* monoclinic Bi₁₀O₂₄Se₃ [C2, No. 5], interstitial Li (Liᵢ), equilibrated with the crystal's decomposition phases: r²SCAN with HSE06 band edges (remark: further charges may be stable) formation energy (EF = Eg/2) 1.06 eV
* tetragonal ordered Mg₀.₂₅Hg₀.₂₅Cd₀.₅Se [I4̄2m, No. 121], Fe-on-Mg substitution (FeMg): r²SCAN+rVV10 with HSE06 band edges ZPL for capture of a valence-band hole (initial charge state 0) 0.96 eV, reorganisation energy λ for hole capture by a centre of charge 0 0.23 eV, mean phonon energy Eph for capture of a hole by the 0 charge state 19 meV, lower bound on the electron–phonon coupling strength (Huang–Rhys S) for hole capture at defect charge 0 12.1, classical energy barrier for hole capture by multiphonon emission at charge 0 0.58 eV, PL peak position for radiative hole capture by the 0 charge state 0.73 eV